Calculated properties

We ran r²SCAN on the (01-12) surface of Li2Ca2NdLuF12 (P3) and found that its surface energy per unit area is 0.72 J m-2.

When the (100) surface of TeO3 (Fd-3m) is calculated with r²SCAN, the surface energy per unit area is 0.97 J m-2.

We ran r²SCAN on the (20-21) surface of Fe4SiAs3 (P63/mmc) and found that its surface energy per unit area is 0.97 J m-2.

When a tetragonal Mn₄Rh₂IrGa(114) slab (I-4m2, tetragonal) is calculated with r²SCAN, the surface energy per unit area is 1.69 J m-2.